compound	space group	functional	result
Sc4IrPd3	P4/mmm	DFT (r2SCAN)	electrons per atom (filled shells, Sc 3d) 1.8; band centre from the Fermi level (filled shells, Sc 3d) -2.69 eV; electrons per atom (filled shells, Ir 5d) 8.1; band centre from the Fermi level (filled shells, Ir 5d) -3.23 eV; electrons per atom (filled shells, Pd 4d) 9.3; band centre from the Fermi level (filled shells, Pd 4d) -3.72 eV
AgGaLaMg	F-43m	DFT (r2SCAN)	electrons per atom (filled shells, La 5d) 2.7; band centre from the Fermi level (filled shells, La 5d) -2.27 eV; electrons per atom (filled shells, La 4f) 0.2; band centre from the Fermi level (filled shells, La 4f) -1.74 eV; electrons per atom (filled shells, Ag 4d) 9.8; band centre from the Fermi level (filled shells, Ag 4d) -5.14 eV
AuCuGa4	P4/mmm	DFT (r2SCAN)	electrons per atom (filled shells, Ga 4p) 2.1; band centre from the Fermi level (filled shells, Ga 4p) -3.91 eV
Cl12Na5V3	P-62m	r²SCAN+U	electrons per atom (filled shells, V 3d) 3.5; band centre from the Fermi level (filled shells, V 3d) -1.58 eV; electrons per atom (filled shells, Cl 3p) 5.6; band centre from the Fermi level (filled shells, Cl 3p) -3.55 eV
K3(AsF6)Cl2	C2/m	DFT (r2SCAN)	electrons per atom (filled shells, Cl 3p) 5.8; band centre from the valence band top (filled shells, Cl 3p) -0.50 eV; electrons per atom (filled shells, F 2p) 5.6; band centre from the valence band top (filled shells, F 2p) -4.37 eV
CuGa4Pd3Sr2	P-4m2	DFT (r2SCAN)	electrons per atom (filled shells, Ga 4p) 2.3; band centre from the Fermi level (filled shells, Ga 4p) -2.60 eV
chrysene (C18H12)	-	r²SCAN+rVV10	electrons per atom (filled shells, C 2p) 3.1; band centre from the valence band top (filled shells, C 2p) -5.57 eV; electrons per atom (filled shells, H 1s) 0.7; band centre from the valence band top (filled shells, H 1s) -6.16 eV
Ca3MnN3	P63/m	DFT (r2SCAN)	electrons per atom (filled shells, Mn 3d) 5.4; band centre from the valence band top (filled shells, Mn 3d) -2.72 eV; electrons per atom (filled shells, N 2p) 4.6; band centre from the valence band top (filled shells, N 2p) -3.10 eV
H4Na2O6Te	C2/c	r²SCAN+rVV10	electrons per atom (filled shells, H 1s) 0.3; band centre from the valence band top (filled shells, H 1s) -5.76 eV; electrons per atom (filled shells, Te 5s) 0.7; band centre from the valence band top (filled shells, Te 5s) -9.50 eV; electrons per atom (filled shells, Te 5p) 1.4; band centre from the valence band top (filled shells, Te 5p) -5.15 eV
AgBaCoP	P4/nmm	DFT (r2SCAN)	electrons per atom (filled shells, P 3p) 4.1; band centre from the Fermi level (filled shells, P 3p) -4.17 eV
InLaMnSe3	Cmcm	r²SCAN+rVV10	electrons per atom (filled shells, La 5d) 1.8; electrons per atom (filled shells, La 4f) 0.2; band centre from the valence band top (filled shells, La 4f) -1.46 eV; electrons per atom (filled shells, Mn 3d) 5.3; band centre from the valence band top (filled shells, Mn 3d) -2.99 eV; electrons per atom (filled shells, In 5s) 1.9
Ac4Cr3MgO12	P-1	r²SCAN+U	electrons per atom (filled shells, O 2p) 4.9; band centre from the valence band top (filled shells, O 2p) -3.08 eV
Cu2HfNa2Se4	C2/m	DFT (r2SCAN)	electrons per atom (filled shells, Cu 3d) 9.8; band centre from the valence band top (filled shells, Cu 3d) -2.53 eV; electrons per atom (filled shells, Hf 5d) 2.7; electrons per atom (filled shells, Se 4p) 4.9; band centre from the valence band top (filled shells, Se 4p) -3.76 eV
ScPtGaSi	Cmc21	DFT (r2SCAN)	electrons per atom (filled shells, Sc 3d) 1.9; band centre from the Fermi level (filled shells, Sc 3d) -2.78 eV; electrons per atom (filled shells, Pt 5d) 8.9; band centre from the Fermi level (filled shells, Pt 5d) -4.89 eV; electrons per atom (filled shells, Ga 4s) 1.1; band centre from the Fermi level (filled shells, Ga 4s) -7.86 eV
B3ClEu5O9	C2221	DFT (r2SCAN)	electrons per atom (filled shells, Eu 5d) 0.8; band centre from the valence band top (filled shells, Eu 5d) -6.55 eV; electrons per atom (filled shells, Eu 4f) 6.9; band centre from the valence band top (filled shells, Eu 4f) -0.17 eV; electrons per atom (filled shells, B 2p) 1.0; band centre from the valence band top (filled shells, B 2p) -8.09 eV
PtRh3V4	Pmma	DFT (r2SCAN)	electrons per atom (filled shells, V 3d) 3.8; band centre from the Fermi level (filled shells, V 3d) -2.00 eV; electrons per atom (filled shells, Rh 4d) 8.3; band centre from the Fermi level (filled shells, Rh 4d) -3.17 eV; electrons per atom (filled shells, Pt 5d) 8.8; band centre from the Fermi level (filled shells, Pt 5d) -4.43 eV
Bi8Te3	R-3m	r²SCAN+rVV10	electrons per atom (filled shells, Bi 6s) 1.9; band centre from the Fermi level (filled shells, Bi 6s) -11.03 eV; electrons per atom (filled shells, Bi 6p) 3.0; band centre from the Fermi level (filled shells, Bi 6p) -2.93 eV; electrons per atom (filled shells, Te 5s) 1.9; band centre from the Fermi level (filled shells, Te 5s) -11.62 eV
FeSrY3	Pm-3m	DFT (r2SCAN)	electrons per atom (filled shells, Y 4d) 2.1; band centre from the Fermi level (filled shells, Y 4d) -1.28 eV; electrons per atom (filled shells, Fe 3d) 7.0; band centre from the Fermi level (filled shells, Fe 3d) -1.65 eV
C15H11ClO2	P21	r²SCAN+rVV10	electrons per atom (filled shells, C 2p) 2.8; band centre from the valence band top (filled shells, C 2p) -4.56 eV; electrons per atom (filled shells, H 1s) 0.7; band centre from the valence band top (filled shells, H 1s) -5.34 eV; electrons per atom (filled shells, O 2p) 4.4; band centre from the valence band top (filled shells, O 2p) -4.08 eV
Al8LaPd2	C2/m	DFT (r2SCAN)	electrons per atom (filled shells, La 5d) 2.5; band centre from the Fermi level (filled shells, La 5d) -2.60 eV; electrons per atom (filled shells, La 4f) 0.2; band centre from the Fermi level (filled shells, La 4f) -1.49 eV; electrons per atom (filled shells, Pd 4d) 9.3; band centre from the Fermi level (filled shells, Pd 4d) -4.50 eV
Al5Gd3O12 garnet	-	DFT (r2SCAN)	electrons per atom (filled shells, O 2p) 5.1; band centre from the valence band top (filled shells, O 2p) -1.97 eV
Ag4Ba2Ga3Mg	P-4m2	DFT (r2SCAN)	electrons per atom (filled shells, Ba 5p) 6.0; band centre from the Fermi level (filled shells, Ba 5p) -13.70 eV; electrons per atom (filled shells, Ag 4d) 9.8; band centre from the Fermi level (filled shells, Ag 4d) -5.12 eV; electrons per atom (filled shells, Ga 4s) 1.6; band centre from the Fermi level (filled shells, Ga 4s) -6.03 eV
Cu2Mg6Rh	P-3m1	DFT (r2SCAN)	electrons per atom (filled shells, Rh 4d) 9.0; band centre from the Fermi level (filled shells, Rh 4d) -2.01 eV; electrons per atom (filled shells, Cu 3d) 9.9; band centre from the Fermi level (filled shells, Cu 3d) -3.10 eV
Br6LiSnTl2	P21/c	r²SCAN+rVV10	electrons per atom (filled shells, Br 4p) 5.4; band centre from the valence band top (filled shells, Br 4p) -2.81 eV
La2IrAgIn	P21/m	DFT (r2SCAN)	electrons per atom (filled shells, Ag 4d) 9.7; band centre from the Fermi level (filled shells, Ag 4d) -5.08 eV; electrons per atom (filled shells, In 5s) 1.2; band centre from the Fermi level (filled shells, In 5s) -5.70 eV; electrons per atom (filled shells, In 5p) 2.2; band centre from the Fermi level (filled shells, In 5p) -2.50 eV
CCsN6O2	P21/c	DFT (r2SCAN)	electrons per atom (filled shells, N 2p) 2.9; band centre from the valence band top (filled shells, N 2p) -4.38 eV
Bi2MgO6Ti	P1	DFT (r2SCAN)	electrons per atom (filled shells, O 2p) 5.0; band centre from the valence band top (filled shells, O 2p) -2.35 eV
Fe6IrNi	P4/mmm	DFT (r2SCAN)	electrons per atom (filled shells, Fe 3d) 6.7; band centre from the Fermi level (filled shells, Fe 3d) -2.88 eV; electrons per atom (filled shells, Ni 3d) 8.7; band centre from the Fermi level (filled shells, Ni 3d) -3.16 eV; electrons per atom (filled shells, Ir 5d) 8.1; band centre from the Fermi level (filled shells, Ir 5d) -3.56 eV
NiPdAs4	P21/c	DFT (r2SCAN)	electrons per atom (filled shells, Ni 3d) 8.7; band centre from the Fermi level (filled shells, Ni 3d) -2.61 eV; electrons per atom (filled shells, Pd 4d) 8.9; band centre from the Fermi level (filled shells, Pd 4d) -4.02 eV; electrons per atom (filled shells, As 4s) 1.7; band centre from the Fermi level (filled shells, As 4s) -10.94 eV
Rb2CdNiF6	Fm-3m	r²SCAN+U	electrons per atom (filled shells, F 2p) 5.8; band centre from the valence band top (filled shells, F 2p) -2.62 eV
C38H32Cl4Si2	P-1	r²SCAN+rVV10	electrons per atom (filled shells, Si 3p) 1.9; electrons per atom (filled shells, C 2p) 3.1; electrons per atom (filled shells, H 1s) 0.7; band centre from the valence band top (filled shells, H 1s) -5.34 eV; electrons per atom (filled shells, Cl 3p) 5.1; band centre from the valence band top (filled shells, Cl 3p) -3.05 eV
Ga2O3	Pbcn	DFT (r2SCAN)	electrons per atom (filled shells, Ga 4s) 0.5; band centre from the valence band top (filled shells, Ga 4s) -5.48 eV; electrons per atom (filled shells, Ga 4p) 0.7; band centre from the valence band top (filled shells, Ga 4p) -3.37 eV; electrons per atom (filled shells, O 2p) 4.9; band centre from the valence band top (filled shells, O 2p) -2.27 eV